N_O in amorphous In-Ga-Zn-O (In:Ga:Zn = 1:4:1), at the oxygen site whose three bonds to gallium measured 1.85, 1.91 and 2.01 Å before defect formation / DD-PBE0 (remark: a learned potential made the glass; not checked against measurements, and a related check on crystals missed; one site in one model; includes a lasting rearrangement of the glass) / ΔE_rxn of O vacancy filling (½N2 reference, charge 0 → -1, EF = EC, negative when favored): -1.09 eV / ΔE_rxn of O vacancy filling (½N2 reference, charge +2 → -1, EF = EC, negative when favored): -2.01 eV
Cl_O in amorphous Ga-Zn oxide (Ga:Zn = 1:1), in place of an O atom that had two Ga neighbors at 1.86 and 1.87 Å and one Zn neighbor at 1.93 Å / HSE06 (remark: a learned potential made the glass; not checked against measurements; one site in one model) / ΔE_rxn of O vacancy filling (½Cl2 reference, charge 0 → +1, EF = EC, negative when favored): -1.28 eV / ΔE_rxn of O vacancy filling (½Cl2 reference, charge +2 → +1, EF = EC, negative when favored): -2.58 eV
Cl on O's site in amorphous Ga-Zn oxide (Ga:Zn = 1:5), mean over sites / HSE06 (relaxed in HSE06) (remark: a learned potential made the glass; not checked against measurements) / ΔE_rxn of O vacancy filling (½Cl2 reference, charge 0 → +1, EF = EC, negative when favored): -1.76 eV / ΔE_rxn of O vacancy filling (½Cl2 reference, charge +2 → +1, EF = EC, negative when favored): -2.76 eV